First-principles data

Cu2WS4/GaSe van der Waals heterostructure by r2SCAN+rVV10 with HSE06 band edges (remark: this method failed a lab check: barrier for holes) => VBO (GaSe relative to Cu2WS4) 0.004 eV